DFT results

Formula & System & Functional & Remark & Segregation energy vs. lowest-energy bulk site in Ru (E$_{seg}$ < 0: bound) [eV] \\
\hline
O_i at the asymmetric 77° GB (9 $\bar{5}$ $\bar{4}$ $\bar{3}$)/($\bar{3}$ 8 $\bar{5}$ $\bar{7}$), hcp Ru & position 2 in the MLIP stability order of 116 sites (most stable = 1), coverage of 1.09 solute atoms per nm² & RPBE & not checked against measurements & -2.21 \\